{"formula": "monoclinic Mg2ZnTe3", "sg": "Cc", "xc": "Boltzmann equation in r2SCAN", "κ_L,max/κ_L,min at 300 K (r2SCAN, BTE)": 1.12, "lowest directional κ_L at 300 K (r2SCAN) [W/(m K)]": 10.23, "mean phonon Γ/ω at 300 K (r2SCAN BTE) [%]": 0.88, "directionally averaged lattice thermal conductivity κ_L at 300 K from the r2SCAN phonon BTE [W/(m K)]": 10.72}
{"formula": "monoclinic HgCd2Se3", "sg": "Cc", "xc": "Boltzmann equation in r2SCAN+rVV10", "κ_L,max/κ_L,min at 300 K (r2SCAN, BTE)": 1.18, "lattice contribution to the thermal conductivity along the least conducting axis at 300 K, calculated by solving the BTE with the r²SCAN functional [W/(m K)]": 0.64, "mean phonon Γ/ω at 300 K (r2SCAN BTE) [%]": 4.22, "directionally averaged lattice thermal conductivity κ_L at 300 K from the r2SCAN phonon BTE [W/(m K)]": 0.71}
{"formula": "orthorhombic GdAlO3", "xc": "Boltzmann equation in r2SCAN", "remark": "without scattering by spins", "κ_L,max/κ_L,min at 300 K (r2SCAN, BTE)": 1.28, "lattice contribution to the thermal conductivity along the least conducting axis at 300 K, calculated by solving the BTE with the r²SCAN functional [W/(m K)]": 8.68, "lattice thermal conductivity (κ_xx + κ_yy + κ_zz)/3 at 300 K in r2SCAN [W/(m K)]": 9.9}
{"formula": "monoclinic BeSiAsP", "sg": "Cc", "xc": "Boltzmann equation in r2SCAN", "κ_L,max/κ_L,min at 300 K (r2SCAN, BTE)": 1.09, "lattice contribution to the thermal conductivity along the least conducting axis at 300 K, calculated by solving the BTE with the r²SCAN functional [W/(m K)]": 73.33, "mode-averaged phonon linewidth normalized by frequency at 300 K with the r2SCAN meta-GGA [%]": 0.3, "directionally averaged lattice thermal conductivity κ_L at 300 K from the r2SCAN phonon BTE [W/(m K)]": 76.13}
{"formula": "trigonal BaMn2As2", "sg": "P-3m1", "xc": "Boltzmann equation in r2SCAN", "remark": "without scattering by spins", "κ_L,max/κ_L,min at 300 K (r2SCAN, BTE)": 1.09, "lattice contribution to the thermal conductivity along the least conducting axis at 300 K, calculated by solving the BTE with the r²SCAN functional [W/(m K)]": 6.50, "lattice thermal conductivity (κ_xx + κ_yy + κ_zz)/3 at 300 K in r2SCAN [W/(m K)]": 6.9}
{"formula": "monoclinic Mg2HgTe3", "sg": "Cc", "xc": "Boltzmann equation in r2SCAN+rVV10", "κ_L,max/κ_L,min at 300 K (r2SCAN, BTE)": 1.21, "lattice contribution to the thermal conductivity along the least conducting axis at 300 K, calculated by solving the BTE with the r²SCAN functional [W/(m K)]": 1.06, "mean relative phonon linewidth at 300 K (dispersion-corrected r2SCAN) [%]": 2.9, "directionally averaged lattice thermal conductivity κ_L at 300 K from the r2SCAN phonon BTE [W/(m K)]": 1.18}
{"formula": "rhombohedral Y2CSe", "sg": "R-3m", "xc": "Boltzmann equation in r2SCAN", "remark": "without scattering by electrons", "κ_L,max/κ_L,min at 300 K (r2SCAN, BTE)": 1.03, "lattice contribution to the thermal conductivity along the least conducting axis at 300 K, calculated by solving the BTE with the r²SCAN functional [W/(m K)]": 9.49, "directionally averaged lattice thermal conductivity κ_L at 300 K from the r2SCAN phonon BTE [W/(m K)]": 9.59}
{"formula": "Cs2TcF6", "sg": "P-3m1", "xc": "Boltzmann equation in r2SCAN", "remark": "without scattering by spins", "κ_L,max/κ_L,min at 300 K (r2SCAN, BTE)": 1.40, "lattice contribution to the thermal conductivity along the least conducting axis at 300 K, calculated by solving the BTE with the r²SCAN functional [W/(m K)]": 0.81, "directionally averaged lattice thermal conductivity κ_L at 300 K from the r2SCAN phonon BTE [W/(m K)]": 1.02}
{"formula": "SrMgCoN2", "sg": "C2/m", "xc": "Boltzmann equation in r2SCAN", "remark": "without scattering by spins", "κ_L,max/κ_L,min at 300 K (r2SCAN, BTE)": 1.51, "lattice contribution to the thermal conductivity along the least conducting axis at 300 K, calculated by solving the BTE with the r²SCAN functional [W/(m K)]": 6.62, "directionally averaged lattice thermal conductivity κ_L at 300 K from the r2SCAN phonon BTE [W/(m K)]": 8.19}
{"formula": "cubic Sc4C3", "sg": "I-43d", "xc": "Boltzmann equation in r2SCAN+rVV10", "κ_L,max/κ_L,min at 300 K (r2SCAN, BTE)": 1.00, "mean phonon Γ/ω at 300 K (r2SCAN BTE) [%]": 0.97, "directionally averaged lattice thermal conductivity κ_L at 300 K from the r2SCAN phonon BTE [W/(m K)]": 11.32}
{"formula": "rhombohedral CdInSbS", "sg": "R3m", "xc": "Boltzmann equation in r2SCAN+rVV10", "remark": "without scattering by electrons", "κ_L,max/κ_L,min at 300 K (r2SCAN, BTE)": 1.12, "lattice contribution to the thermal conductivity along the least conducting axis at 300 K, calculated by solving the BTE with the r²SCAN functional [W/(m K)]": 6.39, "directionally averaged lattice thermal conductivity κ_L at 300 K from the r2SCAN phonon BTE [W/(m K)]": 6.89, "orientationally averaged lattice contribution to the thermal conductivity for a crystallite size of 20 nm at 300 K (vdW-corrected r2SCAN) [W/(m K)]": 1.69}
{"formula": "monoclinic LuMoO4", "sg": "C2/c", "xc": "Boltzmann equation in r2SCAN", "remark": "without scattering by spins", "κ_L,max/κ_L,min at 300 K (r2SCAN, BTE)": 1.25, "lattice contribution to the thermal conductivity along the least conducting axis at 300 K, calculated by solving the BTE with the r²SCAN functional [W/(m K)]": 4.84, "lattice thermal conductivity (κ_xx + κ_yy + κ_zz)/3 at 300 K in r2SCAN [W/(m K)]": 5.51}
{"formula": "monoclinic FeCr2Se4", "sg": "C2/m", "xc": "Boltzmann equation in r2SCAN", "remark": "without scattering by spins", "κ_L,max/κ_L,min at 300 K (r2SCAN, BTE)": 1.60, "lattice contribution to the thermal conductivity along the least conducting axis at 300 K, calculated by solving the BTE with the r²SCAN functional [W/(m K)]": 2.27, "lattice thermal conductivity (κ_xx + κ_yy + κ_zz)/3 at 300 K in r2SCAN [W/(m K)]": 3}
{"formula": "cubic In7GaAs8", "sg": "F-43m", "xc": "Boltzmann equation in r2SCAN+rVV10", "κ_L,max/κ_L,min at 300 K (r2SCAN, BTE)": 1.00, "lattice contribution to the thermal conductivity along the least conducting axis at 300 K, calculated by solving the BTE with the r²SCAN functional [W/(m K)]": 17.34, "mean phonon Γ/ω at 300 K (r2SCAN BTE) [%]": 0.97, "directionally averaged lattice thermal conductivity κ_L at 300 K from the r2SCAN phonon BTE [W/(m K)]": 17.34}
{"formula": "tetragonal CdMnAl4Se8", "sg": "P-4", "xc": "Boltzmann equation in r2SCAN+rVV10", "remark": "without scattering by spins", "κ_L,max/κ_L,min at 300 K (r2SCAN, BTE)": 1.05, "lattice contribution to the thermal conductivity along the least conducting axis at 300 K, calculated by solving the BTE with the r²SCAN functional [W/(m K)]": 4.60, "isotropically averaged lattice contribution to the thermal conductivity at 300 K (vdW-corrected r2SCAN) [W/(m K)]": 4.67}
{"formula": "orthorhombic Li2VF4", "sg": "Imma", "xc": "Boltzmann equation in r2SCAN", "remark": "without scattering by spins", "κ_L,max/κ_L,min at 300 K (r2SCAN, BTE)": 1.53, "lattice contribution to the thermal conductivity along the least conducting axis at 300 K, calculated by solving the BTE with the r²SCAN functional [W/(m K)]": 4.44, "lattice thermal conductivity (κ_xx + κ_yy + κ_zz)/3 at 300 K in r2SCAN [W/(m K)]": 5.46}
{"formula": "monoclinic Gd2O3", "sg": "C2/m", "xc": "Boltzmann equation in r2SCAN", "remark": "without scattering by spins", "κ_L,max/κ_L,min at 300 K (r2SCAN, BTE)": 1.28, "lattice contribution to the thermal conductivity along the least conducting axis at 300 K, calculated by solving the BTE with the r²SCAN functional [W/(m K)]": 2.66, "directionally averaged lattice thermal conductivity κ_L at 300 K from the r2SCAN phonon BTE [W/(m K)]": 3.04, "r2SCAN orientationally averaged lattice thermal conductivity κ_lat for 20 nm grains at 300 K [W/(m K)]": 1.73, "experiment": "Gd2O3 (Ia-3): thermal conductivity 0.1 W/(cm K)"}
{"formula": "tetragonal MgAl2GeN4", "sg": "I-42m", "xc": "Boltzmann equation in r2SCAN", "κ_L,max/κ_L,min at 300 K (r2SCAN, BTE)": 1.04, "lattice contribution to the thermal conductivity along the least conducting axis at 300 K, calculated by solving the BTE with the r²SCAN functional [W/(m K)]": 90.02, "mode-averaged phonon linewidth normalized by frequency at 300 K with the r2SCAN meta-GGA [%]": 0.3, "directionally averaged lattice thermal conductivity κ_L at 300 K from the r2SCAN phonon BTE [W/(m K)]": 92.39}
{"formula": "α-Al2O3", "xc": "Boltzmann equation in r2SCAN", "κ_L,max/κ_L,min at 300 K (r2SCAN, BTE)": 1.10, "lattice contribution to the thermal conductivity along the least conducting axis at 300 K, calculated by solving the BTE with the r²SCAN functional [W/(m K)]": 34.67, "mode-averaged phonon linewidth normalized by frequency at 300 K with the r2SCAN meta-GGA [%]": 0.7, "directionally averaged lattice thermal conductivity κ_L at 300 K from the r2SCAN phonon BTE [W/(m K)]": 35.85, "experiment": "thermal conductivity 35 W/(m K) (α, ceramic, 273 K)"}
{"formula": "orthorhombic CuSbS", "sg": "Pnma", "xc": "Boltzmann equation in r2SCAN", "remark": "without scattering by electrons", "κ_L,max/κ_L,min at 300 K (r2SCAN, BTE)": 1.88, "lattice contribution to the thermal conductivity along the least conducting axis at 300 K, calculated by solving the BTE with the r²SCAN functional [W/(m K)]": 3.29, "directionally averaged lattice thermal conductivity κ_L at 300 K from the r2SCAN phonon BTE [W/(m K)]": 4.34}
{"formula": "Ga2GeS", "sg": "I-42d", "xc": "Boltzmann equation in r2SCAN+rVV10", "κ_L,max/κ_L,min at 300 K (r2SCAN, BTE)": 1.01, "lattice contribution to the thermal conductivity along the least conducting axis at 300 K, calculated by solving the BTE with the r²SCAN functional [W/(m K)]": 10.68, "mean relative phonon linewidth at 300 K (dispersion-corrected r2SCAN) [%]": 1.5, "directionally averaged lattice thermal conductivity κ_L at 300 K from the r2SCAN phonon BTE [W/(m K)]": 10.77}
{"formula": "monoclinic MgHg2Te3", "sg": "Cc", "xc": "Boltzmann equation in r2SCAN+rVV10", "κ_L,max/κ_L,min at 300 K (r2SCAN, BTE)": 1.25, "lattice contribution to the thermal conductivity along the least conducting axis at 300 K, calculated by solving the BTE with the r²SCAN functional [W/(m K)]": 0.40, "mean phonon Γ/ω at 300 K (r2SCAN BTE) [%]": 7.57, "directionally averaged lattice thermal conductivity κ_L at 300 K from the r2SCAN phonon BTE [W/(m K)]": 0.44}
{"formula": "monoclinic MnScO3", "sg": "P21/c", "xc": "Boltzmann equation in r2SCAN", "remark": "without scattering by spins", "κ_L,max/κ_L,min at 300 K (r2SCAN, BTE)": 1.43, "lattice contribution to the thermal conductivity along the least conducting axis at 300 K, calculated by solving the BTE with the r²SCAN functional [W/(m K)]": 2.52, "directionally averaged lattice thermal conductivity κ_L at 300 K from the r2SCAN phonon BTE [W/(m K)]": 3.16}
{"formula": "AgIn2PSe2", "sg": "I-4m2", "xc": "Boltzmann equation in r2SCAN+rVV10", "κ_L,max/κ_L,min at 300 K (r2SCAN, BTE)": 2.71, "lattice contribution to the thermal conductivity along the least conducting axis at 300 K, calculated by solving the BTE with the r²SCAN functional [W/(m K)]": 0.57, "mean relative phonon linewidth at 300 K (dispersion-corrected r2SCAN) [%]": 4.9, "directionally averaged lattice thermal conductivity κ_L at 300 K from the r2SCAN phonon BTE [W/(m K)]": 1.21}
{"formula": "YbF2", "sg": "Fm-3m", "xc": "Boltzmann equation in r2SCAN", "remark": "without scattering by electrons", "κ_L,max/κ_L,min at 300 K (r2SCAN, BTE)": 1.00, "lattice contribution to the thermal conductivity along the least conducting axis at 300 K, calculated by solving the BTE with the r²SCAN functional [W/(m K)]": 4.58, "lattice thermal conductivity (κ_xx + κ_yy + κ_zz)/3 at 300 K in r2SCAN [W/(m K)]": 4.58}
{"formula": "Hg3CdTe4", "sg": "P-43m", "xc": "Boltzmann equation in r2SCAN+rVV10", "remark": "without scattering by electrons", "κ_L,max/κ_L,min at 300 K (r2SCAN, BTE)": 1.00, "lattice contribution to the thermal conductivity along the least conducting axis at 300 K, calculated by solving the BTE with the r²SCAN functional [W/(m K)]": 0.57, "directionally averaged lattice thermal conductivity κ_L at 300 K from the r2SCAN phonon BTE [W/(m K)]": 0.57}
{"formula": "rhombohedral Sn2Te3", "sg": "R-3m", "xc": "Boltzmann equation in r2SCAN+rVV10", "remark": "without scattering by electrons; metallic, and in good metals electrons carry most of the heat; the lattice part leaves out scattering by electrons, so may be too high", "κ_L,max/κ_L,min at 300 K (r2SCAN, BTE)": 2.94, "vdW-corrected r2SCAN phonon thermal conductivity κ_ph in the direction of poorest heat conduction at 300 K [W/(m K)]": 0.78, "directionally averaged lattice thermal conductivity κ_L at 300 K from the r2SCAN phonon BTE [W/(m K)]": 1.79}
{"formula": "rhombohedral CdGaSbTe", "sg": "R3m", "xc": "Boltzmann equation in r2SCAN", "κ_L,max/κ_L,min at 300 K (r2SCAN, BTE)": 1.28, "lattice contribution to the thermal conductivity along the least conducting axis at 300 K, calculated by solving the BTE with the r²SCAN functional [W/(m K)]": 6.20, "mode-averaged phonon linewidth normalized by frequency at 300 K with the r2SCAN meta-GGA [%]": 1.1, "directionally averaged lattice thermal conductivity κ_L at 300 K from the r2SCAN phonon BTE [W/(m K)]": 7.37}
{"formula": "monoclinic K2Cd3GeP4", "sg": "Cm", "xc": "Boltzmann equation in r2SCAN", "remark": "without scattering by electrons; metallic, and in good metals electrons carry most of the heat; the lattice part leaves out scattering by electrons, so may be too high", "κ_L,max/κ_L,min at 300 K (r2SCAN, BTE)": 2.45, "lattice contribution to the thermal conductivity along the least conducting axis at 300 K, calculated by solving the BTE with the r²SCAN functional [W/(m K)]": 0.45, "directionally averaged lattice thermal conductivity κ_L at 300 K from the r2SCAN phonon BTE [W/(m K)]": 0.75}
{"formula": "Al8BiAs7", "sg": "F-43m", "xc": "Boltzmann equation in r2SCAN", "κ_L,max/κ_L,min at 300 K (r2SCAN, BTE)": 1.00, "lattice contribution to the thermal conductivity along the least conducting axis at 300 K, calculated by solving the BTE with the r²SCAN functional [W/(m K)]": 37.71, "mean phonon Γ/ω at 300 K (r2SCAN BTE) [%]": 0.30, "directionally averaged lattice thermal conductivity κ_L at 300 K from the r2SCAN phonon BTE [W/(m K)]": 37.71, "r2SCAN orientationally averaged lattice thermal conductivity κ_lat for 20 nm grains at 300 K [W/(m K)]": 5.44}
{"formula": "monoclinic MgRuO4", "sg": "P2/c", "xc": "Boltzmann equation in r2SCAN", "remark": "without scattering by spins", "κ_L,max/κ_L,min at 300 K (r2SCAN, BTE)": 2.33, "lattice contribution to the thermal conductivity along the least conducting axis at 300 K, calculated by solving the BTE with the r²SCAN functional [W/(m K)]": 5.66, "directionally averaged lattice thermal conductivity κ_L at 300 K from the r2SCAN phonon BTE [W/(m K)]": 8.47, "r2SCAN orientationally averaged lattice thermal conductivity κ_lat for 50 nm grains at 300 K [W/(m K)]": 5.3}
{"formula": "AgZn2InPo4", "sg": "I-42m", "xc": "Boltzmann equation in r2SCAN", "remark": "without scattering by electrons", "κ_L,max/κ_L,min at 300 K (r2SCAN, BTE)": 1.18, "lattice contribution to the thermal conductivity along the least conducting axis at 300 K, calculated by solving the BTE with the r²SCAN functional [W/(m K)]": 1.76, "lattice thermal conductivity (κ_xx + κ_yy + κ_zz)/3 at 300 K in r2SCAN [W/(m K)]": 1.97}